[transition-state theory on ωB97M-V//r2SCAN+rVV10] methylated amorphous SiO₂ with 2.8 Si-CH₃/nm² and 1.4 OH/nm² (model of SiOCH), reaction O-H* + Ru(EtCp)2 → O-Ru(EtCp)* + EtCpH (Ru(EtCp)2 = bis(ethylcyclopentadienyl)ruthenium) at a full inhibitor layer of 1,3-dimethylimidazol-2-ylidene (bound by IMe + H* → C5H9N2*; 0.7 per nm²), 1.45 nm² cell, gas at 10 Pa (remark: not checked against measurements; one patch of a glass that a learned potential made; the slab may have a lower form; with estimated vibrations): log10 of the net turnover frequency in s⁻¹ at 150 °C, neglecting competing reactions = -21.6, log10 of the net turnover frequency in s⁻¹ at 250 °C, neglecting competing reactions = -16.9, log10 of the net turnover frequency in s⁻¹ at 350 °C, neglecting competing reactions = -14.2